Computed values

YAuSi (Immm) | r²SCAN | average volume of yttrium atoms by Bader partitioning 15.4 Å³ | average volume of gold atoms by Bader partitioning 26.6 Å³ | average volume of silicon atoms by Bader partitioning 19.8 Å³
LuNbB4 (P6/mmm, No. 191) | r²SCAN | average volume of lutetium atoms by Bader partitioning 12.2 Å³ | average volume of niobium atoms by Bader partitioning 11.6 Å³ | average volume of boron atoms by Bader partitioning 9.0 Å³
MgIr2In2 (Immm, No. 71) | r²SCAN | DOS at the Fermi level 0.32 per eV per atom
YZr2Ga9 (P4/mmm, No. 123) | r²SCAN | average Y Bader charge 1.46 e | average Zr Bader charge 1.30 e | average Ga Bader charge -0.45 e